amorphous Ga-Zn-O with Ga:Zn = 1:5, Zn atom (bonded to 4 O; 3.30 Å from the defect) at an O vacancy holding one H (charge -1; as H on metal; the missing O was bonded to 2 Ga and 1 Zn; nearest metals Ga at 1.7 Å, Zn at 1.8 Å, Ga at 2.5 Å, Zn at 3.1 Å and Zn at 3.3 Å) / HSE06 on r2SCAN geometries (remark: such values missed their lab check; a learned potential made the glass; metals trap two of the electrons, and in HSE06 such forms are almost never as stable as charge +1) / ⁶⁷Zn NQCC (C_Q): -10.1 MHz
a-In–Ga–Zn–O with cation ratio In:Ga:Zn = 1:1:2, Zn atom (bonded to 3 O; to 4 O without the defect; 1.65 Å from the defect) at an O vacancy (charge 0; the missing O was bonded to 2 In and 2 Zn; nearest metals Zn at 1.7 Å, In at 1.8 Å, In at 2.5 Å, Zn at 2.6 Å and Zn at 3.5 Å) / HSE06 on r2SCAN geometries (remark: such values missed their lab check; a learned potential made the glass) / ⁶⁷Zn NQCC (C_Q): -16.5 MHz